DFT (r2SCAN) gives an O atom (neighbours Ga at 1.86 Å (which has 3 O), Zn at 2.12 Å (5 O), In at 2.20 Å (5 O), In at 2.20 Å (6 O); 2.69 Å from the defect) at an O vacancy (charge +1; the missing O was bonded to 2 Ga and 1 Zn; nearest metals Ga at 1.6 Å, Ga at 1.9 Å, Zn at 2.1 Å, Zn at 3.0 Å and In at 3.2 Å) in amorphous phase of In-Ga-Zn-O with 2:1:2 cation stoichiometry (remark: a learned potential made the glass; this form is never the stable one in HSE06) an integrated s spin density within the atom's PAW sphere of 0.005 electrons and a p component of the local spin magnetization in the PAW sphere of 0.043 electrons. DFT (r2SCAN) gives a Ga atom (neighbours O at 1.84, 1.85, 1.88 and 1.88 Å; nearest metal Ga at 2.97 Å; 4.73 Å from the defect) at an O vacancy (charge +1; the missing O was bonded to 2 Ga and 1 Zn; nearest metals Ga at 1.9 Å, Ga at 2.0 Å, Zn at 2.5 Å, Ga at 3.0 Å and Ga at 3.2 Å) in amorphous gallium-zinc oxide (5:1 Ga:Zn) (remark: a learned potential made the glass; this form is never the stable one in HSE06) an integrated s spin density within the atom's PAW sphere of 0.004 electrons, a p component of the local spin magnetization in the PAW sphere of 0.004 electrons and an on-site d spin population (PAW sphere) of 0.001 electrons. DFT (r2SCAN) gives a Zn atom (neighbours O at 1.87, 1.89 and 1.90 Å; nearest metal In at 2.99 Å; 2.36 Å from the defect) at an O vacancy holding one H (charge 0; as H on metal; the missing O was bonded to 2 In and 1 Zn; nearest metals In at 1.9 Å, In at 2.2 Å, Zn at 2.4 Å, Ga at 3.4 Å and Ga at 3.6 Å) in amorphous InGaZnO4 (remark: a learned potential made the glass; it may ionize in a larger cell; this form is never the stable one in HSE06) an integrated s spin density within the atom's PAW sphere of 0.012 electrons, a p component of the local spin magnetization in the PAW sphere of 0.018 electrons and an on-site d spin population (PAW sphere) of 0.013 electrons. DFT (r2SCAN) predicts that a Zn atom (neighbours O at 1.89, 1.89, 1.97 and 2.27 Å; nearest metal Zn at 2.52 Å; 2.69 Å from the defect) at an O vacancy (charge +1; the missing O was bonded to 1 Ga and 3 Zn; nearest metals Ga at 1.7 Å, Zn at 1.9 Å, Zn at 2.2 Å, Zn at 2.7 Å and Zn at 3.3 Å) in amorphous gallium-zinc oxide (1:5 Ga:Zn) (remark: a learned potential made the glass; the structure isn't a minimum in HSE06; this form is never the stable one in HSE06) has an integrated s spin density within the atom's PAW sphere of -0.002 electrons, a p component of the local spin magnetization in the PAW sphere of -0.002 electrons and an on-site d spin population (PAW sphere) of 0.002 electrons. HSE06 on r2SCAN geometries predicts that an In atom (neighbours O at 2.11, 2.14, 2.16, 2.21, 2.27 and 2.29 Å; nearest metal Zn at 2.85 Å; 3.87 Å from the defect) at interstitial H (charge 0; as H on metal; nearest metals Zn at 1.7 Å, Zn at 2.3 Å, In at 2.7 Å, Ga at 2.7 Å and Zn at 3.0 Å) in amorphous phase of In-Ga-Zn-O with 1:1:2 cation stoichiometry (remark: a learned potential made the glass; this form is never the stable one in HSE06) has an integrated s spin density within the atom's PAW sphere of -0.001 electrons, a p component of the local spin magnetization in the PAW sphere of -0.001 electrons and an on-site d spin population (PAW sphere) of 0.001 electrons. LAK on r2SCAN geometries gives an O atom (neighbours Ga at 1.83 Å (which has 4 O), Ga at 1.87 Å (3 O), Ga at 1.92 Å (4 O); 3.03 Å from the defect) at an O vacancy (charge +1; the missing O was bonded to 2 In and 2 Ga; nearest metals Ga at 1.8 Å, In at 2.1 Å, In at 2.2 Å, Ga at 2.5 Å and Ga at 3.8 Å) in amorphous indium-gallium oxide (1:2 In:Ga) (remark: a learned potential made the glass; this form is never the stable one in HSE06) an integrated s spin density within the atom's PAW sphere of 0.005 electrons and a p component of the local spin magnetization in the PAW sphere of 0.076 electrons. DFT (r2SCAN) gives an O atom (neighbours In at 2.15 Å (which has 5 O), In at 2.18 Å (5 O), Zn at 2.21 Å (5 O), In at 2.32 Å (5 O), In at 2.58 Å (6 O); 2.78 Å from the defect) at an O vacancy (charge +1; the missing O was bonded to 2 In and 2 Zn; nearest metals Zn at 1.7 Å, In at 2.1 Å, In at 2.2 Å, Zn at 2.9 Å and Zn at 3.4 Å) in amorphous phase of In-Ga-Zn-O with 5:1:3 cation stoichiometry (remark: a learned potential made the glass; the structure isn't a minimum in HSE06; it may ionize in a larger cell; this form is never the stable one in HSE06) an integrated s spin density within the atom's PAW sphere of 0.005 electrons and a p component of the local spin magnetization in the PAW sphere of 0.050 electrons. LAK on r2SCAN geometries gives a Zn atom (neighbours O at 1.93, 1.95, 2.03, 2.27 and 2.37 Å; nearest metal Zn at 2.99 Å; 3.49 Å from the defect) at an O vacancy (charge +1; the missing O was bonded to 1 In, 1 Ga and 2 Zn; nearest metals Ga at 1.8 Å, In at 2.0 Å, Zn at 2.1 Å, Zn at 2.1 Å and Zn at 3.5 Å) in amorphous In-Ga-Zn oxide (In:Ga:Zn = 1:3:6) (remark: a learned potential made the glass; this form is never the stable one in HSE06) an integrated s spin density within the atom's PAW sphere of 0.003 electrons, a p component of the local spin magnetization in the PAW sphere of 0.003 electrons and an on-site d spin population (PAW sphere) of 0.001 electrons. DFT (r2SCAN) gives a Ga atom (neighbours O at 1.87, 1.88, 1.97 and 2.00 Å; nearest metal Ga at 2.94 Å; 4.05 Å from the defect) with the most spin in its sphere at an O vacancy holding one H (charge 0; as H on metal; the missing O was bonded to 1 In, 2 Ga and 1 Zn; nearest metals Ga at 1.8 Å, Zn at 2.1 Å, In at 2.3 Å, Ga at 2.5 Å and Ga at 3.5 Å) in amorphous phase of In-Ga-Zn-O with 1:4:1 cation stoichiometry (remark: a learned potential made the glass; it may ionize in a larger cell; this form is never the stable one in HSE06) an integrated s spin density within the atom's PAW sphere of 0.122 electrons, a p component of the local spin magnetization in the PAW sphere of 0.086 electrons and an on-site d spin population (PAW sphere) of 0.005 electrons. HSE06 on r2SCAN geometries gives a Ga atom (neighbours O at 1.86, 1.89 and 1.94 Å; nearest metal In at 2.99 Å; 2.01 Å from the defect) with the most spin in its sphere at an O vacancy holding one H (charge 0; as H on metal; the missing O was bonded to 1 In and 2 Ga; nearest metals Ga at 1.8 Å, Ga at 2.0 Å, In at 2.1 Å, Ga at 3.6 Å and Ga at 3.6 Å) in amorphous indium-gallium oxide (1:5 In:Ga) (remark: a learned potential made the glass; it may ionize in a larger cell; this form is never the stable one in HSE06) an integrated s spin density within the atom's PAW sphere of 0.203 electrons, a p component of the local spin magnetization in the PAW sphere of 0.124 electrons and an on-site d spin population (PAW sphere) of 0.003 electrons. HSE06 on r2SCAN geometries predicts that a Zn atom (neighbours O at 1.91, 1.97 and 2.00 Å; H at 1.64 Å; nearest metal Zn at 2.72 Å; 1.64 Å from the defect) at an O vacancy holding one H (charge 0; as H on metal; the missing O was bonded to 1 In and 3 Zn; nearest metals Zn at 2.0 Å, Zn at 2.2 Å, Zn at 2.3 Å, In at 2.4 Å and Zn at 2.7 Å) in amorphous In-Zn oxide (In:Zn = 1:2) (remark: a learned potential made the glass; it may ionize in a larger cell; this form is never the stable one in HSE06) has an integrated s spin density within the atom's PAW sphere of 0.003 electrons, a p component of the local spin magnetization in the PAW sphere of 0.005 electrons and an on-site d spin population (PAW sphere) of 0.001 electrons. HSE06 on r2SCAN geometries gives a Ga atom (neighbours O at 1.81, 1.84, 1.87 and 1.91 Å; nearest metal Ga at 2.77 Å; 3.61 Å from the defect) at an O vacancy (charge +1; the missing O was bonded to 3 Ga; nearest metals Ga at 1.9 Å, Ga at 1.9 Å, Ga at 2.1 Å, Ga at 3.5 Å and Ga at 3.6 Å) in amorphous phase of In-Ga-Zn-O with 1:3:2 cation stoichiometry (remark: a learned potential made the glass; this form is never the stable one in HSE06) an integrated s spin density within the atom's PAW sphere of 0.006 electrons, a p component of the local spin magnetization in the PAW sphere of 0.006 electrons and an on-site d spin population (PAW sphere) of 0.001 electrons.